When AuGaSeTe in P3m1 is calculated with PET-OMat-S (machine-learned potential) (remark: doubtful: it includes the strain energy of another functional's geometry), the E_form is -0.10 eV per atom. We ran DFT-PBEsol on trigonal AlGaNP in P3m1 (+2% uniaxial deformation along [0001]) and found that its lowest zone-centre optic mode frequency (negative when imaginary) is 120.8 cm⁻¹. We ran DFT-PBEsol on a sheet of Hf2S3Se and found that its average electron effective mass is 0.36 m_0. We ran DFT-PBE on a nanosheet of WS2 (tungsten disulfide) (in-plane strain: +0.8%, biaxial) and found that its E(ε) − E(0) is 1.870 meV per atom and its average in-plane stress σ_2D (+ tensile, − compressive) is 1.371 N/m. When hexagonal ordered Si0.5Ge0.5 in P6_3mc (-4.5% (0001) biaxial strain, out-of-plane dimension fixed) is calculated with GFN1-xTB (tight binding), the E(ε) − E(0) is 64.20 meV per atom and the mean in-plane stress σ_∥ (positive = tensile) is -11.02 GPa. When monoclinic ordered WS1.75Te0.25 in Cm (uniaxial strain ∥ [100]: +1.6%, transverse dimensions constant) is calculated with PBE+D3(BJ), the mean nearest-neighbor separation is 2.435 angstrom, the shortest Te–X distance (X in the first shell) is 2.708 angstrom and the distance from tellurium to the furthest atom in its first coordination sphere is 2.720 angstrom. We ran MACE-MPA-0 (machine-learned potential) on In2GaSb3 in I-4m2 and found that its volume is 33.9 Å^3/atom. When rhombohedral PbZnSSe in R3m is calculated with AM05 (remark: without LO-TO splitting), the highest optical phonon frequency at Γ is 217 cm⁻¹. We ran RPBE on 4H-germanium (+2.4% (0001) biaxial strain, out-of-plane dimension fixed) and found that its E(ε) − E(0) is 11.14 meV per atom and its mean in-plane stress σ_∥ (positive = tensile) is 3.090 GPa. We ran DFT-r2SCAN on tetragonal Al3Cu in P4/mmm and found that its volume is 14.6 Å^3/atom. We ran MACE-MPA-0 (machine-learned potential) on tetragonal Ti2SrPbO6 in I-42m (remark: without LO-TO splitting) and found that its highest optical phonon frequency at Γ is 773 cm⁻¹. We ran PET-OMAD-S (machine-learned potential) on rhombohedral B2NP in R-3m and found that its lowest zone-centre optic mode frequency (negative when imaginary) is -704.5 cm⁻¹.